Calculated properties

Mg2Rh [Cmcm], (110) surface, 12.4 Å film by HSE06 (remark: doubtful: it includes the strain energy of another functional's geometry) -> surface formation energy 1.4 J m⁻²
orthorhombic silver copper sulfide [Pnma], (1 0 0) facet, d_slab = 11.9 Å by r2SCAN+D3(BJ)-ATM -> surface formation energy 0.9 J m⁻²
tetragonal Pt5Al [P4/mmm], (1 1 0) facet, d_slab = 9.8 Å by MEAM (force field) -> surface formation energy 2.1 J m⁻²
Ba2LaAg6 [P6/mmm], (10-10) surface, 14.4 Å film by MACE-MPA-0 (machine-learned potential) -> surface formation energy 0.6 J m⁻²